formula, space group, functional, result
SnPd4Y, Pbam, r2SCAN, formation energy -0.7 eV per atom
Na2TcH9, P-62m, r2SCAN, E_above_hull 0.0 meV per atom; E_coh 2.68 eV per atom; ρ 2.33 g cm⁻³
Ta2TeS3, Imm2, r²SCAN+rVV10, resistivity–mean free path product along the worst axis 353 ×10⁻¹⁶ Ω m²
InAuMg3, Pm-3m, r2SCAN, absorptive part of the interband relative permittivity at 0.5 eV 117; absorptive part of the interband relative permittivity at 0.75 eV 94; absorptive part of the interband relative permittivity at 1 eV 70; absorptive part of the interband relative permittivity at 1.25 eV 34; absorptive part of the interband relative permittivity at 1.5 eV 22; absorptive part of the interband relative permittivity at 2 eV 13
C16H18O6, P-1, r²SCAN+rVV10 shifted to the HSE06 gap, n(0) 1.82; clamped-ion dielectric permittivity ε(∞) 3.32; index of refraction n for 589 nm light 1.94; birefringence in the long-wavelength limit 0.617; birefringence value (Δn) at λ = 589 nm 0.844; direct optical absorption onset E_onset at 1 μm⁻¹ 3.27 eV
Cu9Mg2Ca, P63/mmc, r2SCAN, Ca 3d partial density of states at the Fermi level per eV per Ca atom 0.33; Cu 3d partial density of states at the Fermi level per eV per Cu atom 0.083
PdGeSbO6, C2/c, r2SCAN, effective density of states in the valence band at 300 K 3e+19 cm^-3; ΔE to next VB (same spin) 0.45 eV; absolute VBM↑–VBM↓ separation 0.40 eV
CrCoIrAl, F-43m, r2SCAN, mean net atomic charge of Cr from Bader analysis 0.93 e; mean net atomic charge of Co from Bader analysis -0.46 e; mean net atomic charge of Ir from Bader analysis -2.56 e; mean net atomic charge of Al from Bader analysis 2.09 e
Bi2NiSc4, I4/mcm, r2SCAN, reflectivity for light of wavelength 450 nm 43 %; reflectivity for light of wavelength 550 nm 43 %; reflectivity for light of wavelength 633 nm 44 %; reflectivity for light of wavelength 650 nm 45 %
ClO2NbF6, Pmmn, r²SCAN+rVV10, mean net atomic charge of Nb from Bader analysis 3.16 e; mean net atomic charge of Cl from Bader analysis 2.48 e; mean net atomic charge of O from Bader analysis -0.86 e; mean net atomic charge of F from Bader analysis -0.65 e
SnZn2Ir4Hf, P4/mmm, r2SCAN, total DOS at the Fermi energy calculated with SOC 0.24 per eV per atom
ZnTi3O, Cmcm, r2SCAN, density of electronic states at εF 0.62 per eV per atom
C14H14BrN, P-1, r²SCAN+rVV10, bromine 4p occupation number per atom 5.0; VBM-referenced center of mass of the occupied Br 4p partial DOS -2.43 eV
CoCaGe3, I4mm, r2SCAN, unscreened intraband plasma energy 3.86 eV; minimum unscreened plasma energy over polarizations 3.42 eV; lowest plasmon frequency 16.10 eV; solar energy absorption of an opaque layer 40 %; daylight transmission at 10 nm thickness 21 %; width of the energy range where the principal components of Re ε differ in sign 0.00 eV
TiInRb2I6, P-1, r²SCAN+U+rVV10, nearest-neighbour Ti–I distance 2.81 Å; nearest-neighbour In–I distance 3.30 Å; nearest-neighbour Rb–I distance 3.69 Å
GaBe2KF8, C2/m, r²SCAN shifted to the HSE06 gap, n(0) 1.36; clamped-ion dielectric permittivity ε(∞) 1.84; index of refraction n for 589 nm light 1.36; birefringence in the long-wavelength limit 0.007; birefringence value (Δn) at λ = 589 nm 0.007; Abbe coefficient 120
GaMgLa2, Cmcm, r2SCAN, mean net atomic charge of La from Bader analysis 0.90 e; mean net atomic charge of Mg from Bader analysis 0.52 e; mean net atomic charge of Ga from Bader analysis -2.32 e
Sn3InRh, C2/m, r2SCAN, reflectivity for light of wavelength 450 nm 65 %; reflectivity for light of wavelength 550 nm 67 %; reflectivity for light of wavelength 633 nm 67 %; reflectivity for light of wavelength 650 nm 66 %
MnRb2SiS4, Fddd, r²SCAN+rVV10, average QTAIM atomic volume of Rb 28.6 Å³; average QTAIM atomic volume of Mn 14.3 Å³; average QTAIM atomic volume of Si 5.7 Å³; average QTAIM atomic volume of S 35.8 Å³
C6H14Cl4N2Pd, P-1, r²SCAN+rVV10, E_above_hull 132 meV per atom; E_coh 3.98 eV per atom; ρ 2.16 g cm⁻³
NiNbS2, P21/c, r²SCAN+rVV10, nickel electric field gradient (Vzz) -2.89 ×10²¹ V/m²; asymmetry parameter η of the Ni EFG tensor 0.75; modulus of the nickel nuclear quadrupole coupling e²Qq/h 11.3 MHz; highest ν_NQR(Ni) 6.18 MHz; niobium electric field gradient (Vzz) 8.56 ×10²¹ V/m²; asymmetry parameter η of the Nb EFG tensor 0.71
Pd8TiMg2, C2/m, r2SCAN, real permittivity ε′ at 633 nm -7.8; ε2 at 633 nm 32
Au2RhLa, C2/c, r2SCAN, average QTAIM atomic volume of La 20.7 Å³; average QTAIM atomic volume of Rh 18.6 Å³; average QTAIM atomic volume of Au 22.6 Å³
La3Pt7Au2, R-3m, r2SCAN, total DOS at the Fermi energy calculated with SOC 0.61 per eV per atom